Calculated properties

According to hybrid DFT (HSE06), trigonal Tl₂WO₆ (P321) has a computed band gap of 2.42 eV.
According to DFT (r2SCAN), rhombohedral Ni₄Ga₃Si (R3) (slab: large) (remark: −0.74 eV on another face) has an E_ads(H) − E_ads(CH₃) (r²SCAN) of -1.02 eV.
At the HSE06+D3 level, orthorhombic Li₂CdGeSe₂S₂ (Pmn2₁) shows a cell volume per atom of 21.8 A^3/atom.
In experiments on WS2 (3R, R3m), the electronic permittivity is 6.8 (along c, 77 K, derived from reflectance at 0.83 um, liquid-nitrogen temperature). At the DFT (r2SCAN) level, 2H-WS₂ (P6₃/mmc) shows an electronic part of the relative permittivity (ε_el) of 10.65.
At the hybrid DFT (HSE06) level, orthorhombic Ho₂MgGeO₆ (Pca2₁) (remark: 4f levels left out) shows a computed band gap of 4.78 eV.
According to r2SCAN+rVV10, tetragonal Sc₃BC₃ (P4/mmm) has a heat of formation of -0.70 eV atom⁻¹.
According to hybrid DFT (HSE06), monoclinic Y₄MgS₇ (C2/m) has a computed E_g^dir of 2.18 eV and a computed fundamental gap including spin–orbit effects of 1.77 eV.
According to PET-MAD, the (001) surface of Zr32BC24N7 (P4/mmm) has a MLIP molecular adsorption energy of N₂ (MLIP-relaxed structures) of -0.99 eV.
According to DFT (r2SCAN), tetragonal Cr₃Si₄ (I4/mmm) has a ρ_calc of 5.49 g cm⁻³, a ΔE vs. competing phases of 64 meV atom⁻¹, an atomization energy per atom of 4.35 eV atom⁻¹ and a DOS(E_F) of 0.36 per eV per atom.
At the r2SCAN+rVV10 level, K14Zn3As6O (R-3) shows a G-modulus of 7 GPa and an elastic modulus of 19 GPa.
At the r2SCAN+rVV10 level, trigonal Sn₂TaF₉ (P-3m1) shows a cell volume per atom of 17.0 A^3/atom.
According to r2SCAN+rVV10, the (11-1) surface of YAl3Te6 (P2/m) has a surface formation energy of 0.34 J m⁻².
At the r2SCAN+rVV10 level, trigonal LiVSiS₃ (P-31m) shows a ρ_calc of 2.92 g cm⁻³, a ΔE vs. competing phases of -19 meV atom⁻¹ and an atomization energy per atom of 4.60 eV atom⁻¹.
According to DFT (r2SCAN), Ti40CuC15N20 (P-1) (no spin) has a ρ_calc of 5.14 g cm⁻³, an atomization energy per atom of 6.72 eV atom⁻¹ and a DOS(E_F) of 0.314 per eV per atom.
At the r2SCAN+rVV10 level, tetragonal Ag₂InGaSe₄ (I-4) shows a heat of formation of -0.50 eV atom⁻¹.
In experiments on HgWO4 (C2/c), the formation enthalpy is -937 kJ/mol (298 K). At the r2SCAN+rVV10 level, monoclinic HgWO₄ (C2/c) shows a heat of formation of -1.74 eV atom⁻¹.